Cd2ZnS3 (P63mc) was studied in mTASK, where its calculated band gap equals 3.1 eV.
Within AM05, K2InLiTeSe (I212121) (on the lattice of K2NaLiTeSe) is found to have a calculated band gap of 0.0 eV.
Ta5Zr (Cmmm) (on the lattice of Ta5Nb) was studied in GGA-PBEsol, where its calculated band gap equals 0.0 eV.
Within HISS, Y2ZnPt3 (R-3m) (on the lattice of Y2ZnNi3) is found to have a calculated band gap of 0.0 eV.